Computed values

compound; theory; remark; d_TS(ad–Pt), shortest, lowest-barrier hop [Å]; height h at the TS of the most favorable hop, above the top atom of the clean surface [Å]; Bader partial charge at the lowest-barrier hop's transition state [e]; absolute Hirshfeld spin moment of the adatom at the saddle point of the easiest hop [μ_B]
a single Mo adatom on Pt(111) under 1.5% of biaxial compression; r2SCAN+rVV10; the program warned about an electronic state; 2.40; 1.80; 0.98; 2.04